Calculated properties

1. a-InZnO (In:Zn = 2:1), nearest metal to an H on metal at interstitial H (charge -1): HSE06 ΔSCF on r2SCAN geometries (remark: not checked against measurements; a learned potential made the glass; some sites may ionize in a larger cell; some sites include a lasting rearrangement of the glass; most sites probably have a lower form) 1σ scatter in ΔE_B(Zn 2p) over 16 sites where the atom is Zn 0.28 eV
2. a-InGaZnO (In:Ga:Zn = 1:2:1), metal with a share of the trapped electrons at interstitial H (charge -1; with two electrons trapped on metals): r2SCAN ΔSCF (remark: not checked against measurements; a learned potential made the glass; some sites may ionize in a larger cell; some sites include a lasting rearrangement of the glass; most sites are probably less stable than at charge +1) 1σ scatter in ΔE_B(Zn 2p) over 10 sites where the atom is Zn 0.30 eV